Within r2SCAN+rVV10, RbVP2S7 (space group C2) is found to have a per-atom electron population of the occupied Rb(4p) states of 6.0, an occupied Rb 4p band centre relative to the VBM of -10.72 eV, a per-atom electron population of the occupied V(3d) states of 3.6, an occupied V 3d band centre relative to the VBM of -1.74 eV, a per-atom electron population of the occupied P(3p) states of 2.8 and a per-atom electron population of the occupied S(3p) states of 4.6. SrAgAu (space group Pnma, no. 62) was studied in r²SCAN, where its ρλ along the worst axis equals 25.6 ×10⁻¹⁶ Ω m². Ti₃Fe₄Zn (space group P4/mmm, no. 123) was studied in r²SCAN, where its ρλ along the worst axis equals 14.3 ×10⁻¹⁶ Ω m² and its spin polarisation of the current equals 75 %. TlGeBr2Cl (space group Cm) was studied in r2SCAN+rVV10, where its per-atom electron population of the occupied Br(4p) states equals 5.3, its occupied Br 4p band centre relative to the VBM equals -3.54 eV, its per-atom electron population of the occupied Cl(3p) states equals 5.4 and its occupied Cl 3p band centre relative to the VBM equals -4.12 eV. Within r²SCAN, BaAuScS₃ (space group P2₁/m, no. 11) is found to have a m_e* of 0.61 mₑ. ZrPtSi2 (space group Cmcm) was studied in r²SCAN, where its real part of the dielectric constant at a wavelength of 633 nm equals 0.20 and its Im(ε) at 633 nm equals 24. FeZn (space group Pmma, no. 51) was studied in r²SCAN, where its CIE 1976 lightness equals 80, its CIELAB a* equals -2, its CIE b* equals 6 and its chroma in the CIE L*a*b* colour space equals 6. BaSrCuGe₂Si (space group Fmmm, no. 69) was studied in r²SCAN, where its shear modulus μ equals 44.1 GPa, its elastic modulus equals 105 GPa, its negative ratio of transverse to axial strain equals 0.19, its calculated density equals 5.14 g/cm³, its bulk modulus −V(∂P/∂V) equals 56.8 GPa and its universal elastic anisotropy index equals 0.26.